Calculated properties

Calculations on AgCuHgSnSe$_{4}$ (I-4, no. 82) with r2SCAN0 yield a calculated band gap E$_{g}$ of 1.02 eV. With HSE06+D3(BJ), we obtain for V$_{2}$CSe$_{2}$ (R-3m, no. 166) a calculated band gap E$_{g}$ of 0.00 eV. Calculations on La$_{2}$PtGe$_{3}$ (Imm2, no. 44) with BLYP yield a calculated band gap E$_{g}$ of 0.00 eV. With DFT-HSE06, we obtain for Ge$_{3}$CO$_{8}$ (P1, no. 1) (with the lattice vectors of Si$_{3}$CO$_{8}$) a calculated band gap E$_{g}$ of 6.02 eV.